Simulation summary

PBEsol run on Hf4Se5S3, sheet (remark: doubtful: the cell and its end members may not have kept one structure) finished: mixing energy relative to isostructural HfS2 and HfSe2 sheets = 0.444 meV per atom